DFT results

Task: estimate the r²SCAN result for the Mn-Si complex formed by replacing two Cu atoms with one Mn and one Si in Cu (space group Fm-3m, cubic) (supercell with 108 lattice sites) (remark: this method missed its lab check on indium's pairs in Cu and Ag).
Answer: binding energy of the lowest-energy configuration found (positive = attractive) 0.000 eV

Q: What does RPBE on r2SCAN+rVV10 geometries give for a lone Ti atom on unsupported monolayer 1H-MoS2 with one S vacancy on the upper face, under 2% in-plane biaxial tension (remark: the same calculation in r2SCAN+rVV10 missed its lab check)?
A: The binding energy at the most stable site, relative to the free atom (positive = bound) is 4.92 eV, the transition-state energy relative to the isolated atom, for passage through the sheet is -1.01 eV, the relative energy of the deepest site (zero: adatom on pristine sheet) is -2.81 eV and the transition-state energy for passing through the sheet, relative to an adatom on the pristine sheet is 1.10 eV.

Q: What does RPBE on rescaled r2SCAN geometries give for the C-F pair, with C interstitial and F substituting off-center for Mo, in Mo (space group Im-3m, cubic) (pair at 2.32 Å in a cell of 108 lattice sites, no bridging host atoms, 5 Mo in the first shell of C, 3 in that of F) (remark: not checked against measurements; may include binding to the vacancy beside F; the interaction reaches far, so further shells and periodic images may matter)?
A: The binding energy Eb (positive values indicate an attractive interaction) is 0.638 eV.

Task: estimate the RPBE on r2SCAN+rVV10 geometries result for a lone In atom on unsupported monolayer 1H-MoS2 with one S vacancy on the upper face, under 2% in-plane biaxial tension (remark: the same calculation in r2SCAN+rVV10 missed its lab check).
Answer: binding energy at the most stable site, relative to the free atom (positive = bound) 1.90 eV and relative energy of the deepest site (zero: adatom on pristine sheet) -0.92 eV

Task: estimate the RPBE on rescaled r2SCAN geometries result for the Ti-F complex (substitutional Ti and off-center substitutional F on two Al sites) in Al (space group Fm-3m, cubic) (cell with 108 lattice sites, actual separation 3.61 Å, nominal site separation 4.88 Å, 2 bridging host atoms, F 3-fold coordinated to Al) (remark: the same calculation in r2SCAN missed its lab check on indium's pairs in Cu and Ag; may include binding to the vacancy beside F; the interaction reaches far, so further shells and periodic images may matter; may not be converged with the k-mesh).
Answer: binding energy Eb (positive values indicate an attractive interaction) 0.049 eV

Task: estimate the rev-vdW-DF2 on r2SCAN+rVV10 geometries result for one Ca atom on free-standing pristine monolayer 1H-MoSe2 (remark: the same calculation in r2SCAN+rVV10 missed its lab check).
Answer: binding energy at the most stable site, relative to the free atom (positive = bound) 1.02 eV and transition-state energy relative to the isolated atom, for passage through the sheet 2.77 eV

Q: What does r²SCAN give for interstitial N paired with Cu substituting for Ir in Ir (space group Fm-3m, cubic) (supercell with 108 lattice sites) (remark: not checked against measurements)?
A: The binding energy of the lowest-energy configuration found (positive = attractive) is 0.257 eV.

Task: estimate the RPBE on rescaled r2SCAN geometries result for the As–O complex, with As substituting for Si and O sitting off-center in the Ni vacancy, in NiSi (space group Pnma, orthorhombic) (MnP-type lattice, 96-site simulation cell, pair at r = 2.91 Å, nominal site separation 2.26 Å, coordination shells share no host atoms, 3 Si around O) (remark: not checked against measurements; may include binding to the vacancy beside O).
Answer: binding energy Eb (positive values indicate an attractive interaction) 0.482 eV